Calculations on the reaction [C4H9S]* + MoCl5 → Cl* + [C4H9S]MoCl4 at a full inhibitor layer of butanethiol (bound by BuSH → C4H9S* + ½ H2; 6.1 per nm²) on bare W(110) surface (supercell area of 1.48 nm²) with r2SCAN+rVV10 yield a Bader charge of the reacting W atom at the transition state of 0.34 e, a Bader charge of the reacting S atom at the transition state of -0.64 e, a Bader charge of the reacting Mo atom at the transition state of 1.02 e and a Bader charge of the reacting Cl atom at the transition state of -0.62 e.